In6AlGaN8 (Pm) was studied in PBEsol+D3(BJ) (remark: doubtful: it includes the strain energy of another functional's geometry), where its energy of mixing from In3GaN4 and In3AlN4 in the Pm structure equals 0.432 meV/atom.